Simulation summary

Formula & System & Method & Remark & Result \\
\hline
bond scission of adsorbed HCOOH that gives HCOO* and H* on ruthenium (0001) & - & r²SCAN+rVV10//rev-vdW-DF2 & not checked against measurements & reaction energy with each species adsorbed separately -1.23 eV \\
CH$_{3}$* + O* -> CH$_{2}$* + OH* on Mo (111) & - & RPBE//rev-vdW-DF2 & not checked against measurements & reaction energy with each species adsorbed separately 0.34 eV \\
the reaction Ir(C2H4)F5* → IrF5* + C2H4* on Ir(111) & - & optB88-vdW//rev-vdW-DF2 & this method puts whole depositions too far uphill & reaction energy with each species adsorbed separately -0.14 eV \\
OH-terminated amorphous SiO$_{2}$ (4.1 OH nm⁻²) & reaction Ru(C6H6)(chd) → Ru(C6H6)* + chd (with further changes of bonds; Ru(C6H6)(chd) = (benzene)(1,3-cyclohexadiene)ruthenium), 1.45 nm² surface unit cell & rev-vdW-DF2//r²SCAN+rVV10 & not checked against measurements; one patch of a glass that a learned potential made; other bonds change too; the slab has a lower form & energy of the separated products relative to the separated reactants 1.46 eV \\
the reaction CH2CH* → C2H2* + H* on Si-terminated NiSi2(111) & - & RPBE//rev-vdW-DF2 & not checked against measurements & reaction energy with each species adsorbed separately 0.61 eV \\
clean W(110) surface & reaction MoCp2H2 → MoH(C5H5)2* + H* (MoCp2H2 = bis(cyclopentadienyl)dihydridomolybdenum), 1.13 nm² surface unit cell & rev-vdW-DF2//r²SCAN+rVV10 & not checked against measurements & adsorbed-product state energy with respect to the isolated reactants -4.98 eV \\
surface step RhCl(PF₃)₂* + B* → Rh(PF₃)₂* + BCl* on the (111) face of rhodium & - & r²SCAN+rVV10//rev-vdW-DF2 & this method puts whole depositions too far uphill; the slab's lower magnetic state isn't used & reaction energy with each species adsorbed separately -0.02 eV \\